Simulation summary

Within r²SCAN+rVV10, an Ag monomer on Al(100) is found to have a shortest adatom–Al bond length at the global-minimum site of 2.58 Å, a height h at the preferred adsorption site, above the top atom of the clean surface of 1.45 Å and a size of the adatom's Hirshfeld spin moment at its lowest-energy binding site of 0.00 Bohr magnetons.